Computed values

Compound & Space group & Method & Result \\
\hline
perovskite potassium zinc fluoride & Pm$\bar{3}$m & HSE06 & calculated band gap 6.41 eV \\
ZnTaO$_{3}$ & P$\bar{1}$ & HSE06 & formation energy -2.26 eV per atom \\